First-principles data

An O atom (bonded to 4 Zn; 3.39 Å from the defect) at an O vacancy holding one H (charge -1; as H on metal; the missing O was bonded to 4 Zn; nearest metals Zn at 1.9 Å, Zn at 2.0 Å, Zn at 2.1 Å, Zn at 2.2 Å and Zn at 3.4 Å) in amorphous Ga-Zn oxide (Ga:Zn = 1:5) was studied in r2SCAN meta-GGA (remark: not checked against measurements; a learned potential made the glass; it may ionize in a larger cell; metals trap two of the electrons, and in HSE06 such forms are almost never as stable as charge +1; without the cell's charged background, about 0.2 eV higher per unit of positive charge; with the core hole its sign may differ), where its initial-state O 1s binding-energy shift (relative to its element's mean in the defect-free film) equals -0.10 eV and its initial-state O 1s binding-energy shift (relative to the same atom without the defect) equals -0.15 eV.